Computed values

Compound; Space group; Method; Remark; PtSnMoS₆–PtSnWS₆ mixing energy (P312 endmembers as reference) [meV per atom]
Pt2Sn2MoWS12; C2; PBE0; doubtful: it includes the strain energy of another functional's geometry; -1.028